| crystal | space group | case | method | remark | result |
|---|---|---|---|---|---|
| Co2Ni2InSb | P-6m2 | neutral Ni vacancy (next to 6 Co, 3 In and 2 Sb), 36-atom cell | DFT-PBEsol | not the ground state | near-Fermi-level density of states (DOS, window half-width ≈ 0.4 eV) 1.028 states/eV per atom; electron spin polarization in an energy window around EF -45.49 %; net spin magnetization integrated over the cell 12.38 Bohr magnetons; largest single-site spin moment (m_max) 1.073 Bohr magnetons |
| tetragonal IrIn2 | I4/mcm, No. 140 | - | HSEsol | - | near-Fermi-level density of states (DOS, window half-width ≈ 0.2 eV) 0.379 states/eV per atom |
| NiAu2Zn | P4mm | (110) surface, 4.0 Å film | SG4 | doubtful | near-Fermi-level density of states (DOS, window half-width ≈ 0.2 eV) 0.592 states/eV per atom |
| Zr2CoNiSb2 | I-42d | (110) surface, 8.5 Å film | DFT-r2SCAN | - | work function 4.11 eV |